DFT results

r²SCAN+rVV10 gives ordered Ge<sub>0.75</sub>Si<sub>0.25</sub>S<sub>2</sub> in C2 a formation energy of -0.47 eV/atom. DFT-r2SCAN predicts that the (100) facet of A15 Mo<sub>3</sub>Ge has a surface energy of 2.48 J/m2. vdW-DF-cx gives Ta<sub>3</sub>SeS<sub>8</sub> in P2<sub>1</sub>/m an energy above competing phases of 22 meV/atom and a states at Fermi level of 0.13 per eV per atom. r²SCAN+U predicts that Li<sub>3</sub>Ti<sub>2</sub>O<sub>5</sub> in C2/m has a bulk modulus of 131 GPa.